DFT results

rev-vdW-DF2 gives B-site Co substitutional in a freestanding hexagonal BN sheet (remark: depends on the cell's size; not checked against measurements) a neutral formation energy referenced to hcp Co and α-B of 6.23 eV.
HSE06 predicts that intralayer interstitial B in free-standing monolayer HfS₂ (1T phase) (remark: depends on the cell's size; not checked against measurements) has a neutral defect formation energy (α-boron reference) of 3.31 eV.
rev-vdW-DF2 predicts that C on Se's site beside a vacancy of Se in the same plane in free-standing monolayer 2H-MoSe2 (remark: a lower bound, as the guest's own compounds aren't counted; not checked against measurements) has a formation energy of the neutral defect under Mo-rich conditions, with C from graphite of 3.94 eV and a formation energy of the neutral defect under Se-rich conditions, with C from graphite of 5.78 eV.
rev-vdW-DF2 predicts that substitutional Co on the W site with an adjacent H adatom in freestanding single-layer 2H-WSe₂ (remark: not checked against measurements) has a formation energy when neutral (from hcp Co, H2 gas and bcc W) of 2.91 eV.